r2SCAN+rVV10 predicts that the InSiTe (0001) surface [R-3m, rhombohedral] (Te termination above In) has a surface energy σ of 0.1 J m-2.
DD-RSH-CAM predicts that antisite Br on the O sublattice in Ba2(BO3)Br [P-3m1, trigonal] has a trap level Et − Ev (0/+) of 4.56 eV, a donor ionization energy (0/+) of 2.32 eV, an acceptor ionization energy (-/0) of 5.04 eV and a trap depth Ec − Et (-/0) of 1.84 eV.